Computed values

| formula | symmetry | theory | ΔH<sub>f</sub> [eV atom⁻¹] |
|---|---|---|---|
| Ti3V3Al2C4 | P-3m1 | r²SCAN | -0.79 |
| IrRuGeSi | Pmn2<sub>1</sub>, no. 31 | PET-OMat-S (machine-learned potential) | -0.44 |